Computed values

Y$_2$PtSi in Amm2, No. 38 was studied in r2SCAN meta-GGA, where its density of states at the Fermi energy equals 0.54 per eV per atom.
Within r2SCAN meta-GGA, ScPd$_2$Pt$_5$ in I4/mmm, No. 139 is found to have a density of states at the Fermi energy of 1.01 per eV per atom.
Within r2SCAN+rVV10, PaHIBr in R3m, No. 160 is found to have a density of states at the Fermi energy of 0.055 per eV per atom.
LaHfSb in I4/mmm, No. 139 was studied in r2SCAN+rVV10, where its density of states at the Fermi energy equals 0.76 per eV per atom.